Ni2SnTe2 in P63/mmc, (0001) surface by RPBE -> energy of adsorption of COOH (GGA-RPBE) 0.59 eV, energy of adsorption of HCOO (GGA-RPBE) 0.52 eV, E_ads(COOH) − E_ads(HCOO) (RPBE) 0.062 eV
Fe2Si in #164, (11-20) surface, slab: large by RPBE -> energy of adsorption of COOH (GGA-RPBE) -0.76 eV, energy of adsorption of HCOO (GGA-RPBE) -1.21 eV, E_ads(COOH) − E_ads(HCOO) (RPBE) 0.455 eV
NdFe4B4 in P42/n, (110) surface by RPBE -> energy of adsorption of COOH (GGA-RPBE) -1.99 eV, energy of adsorption of HCOO (GGA-RPBE) -2.68 eV, E_ads(COOH) − E_ads(HCOO) (RPBE) 0.687 eV
cubic Laves phase Fe2Y, (111) surface by RPBE -> energy of adsorption of COOH (GGA-RPBE) -2.08 eV, energy of adsorption of HCOO (GGA-RPBE) -3.02 eV, E_ads(COOH) − E_ads(HCOO) (RPBE) 0.94 eV
AgCr2Te4 in #227, (100) surface, slab: large by RPBE -> energy of adsorption of COOH (GGA-RPBE) 0.30 eV, energy of adsorption of HCOO (GGA-RPBE) -0.59 eV, E_ads(COOH) − E_ads(HCOO) (RPBE) 0.89 eV
Sr2Cu3Ge5 in Ibam by RPBE (remark: −1.04 eV on another face) -> energy of adsorption of COOH (GGA-RPBE) -0.78 eV
Cu6In6Sm in #71 by RPBE (remark: −1.16 eV on another face) -> energy of adsorption of COOH (GGA-RPBE) -0.29 eV
CaCu6In6 in #71, (101) surface, slab: large by RPBE (remark: relaxed again to a volume 8% larger than its try's) -> energy of adsorption of COOH (GGA-RPBE) -1.22 eV, energy of adsorption of HCOO (GGA-RPBE) -1.97 eV, E_ads(COOH) − E_ads(HCOO) (RPBE) 0.754 eV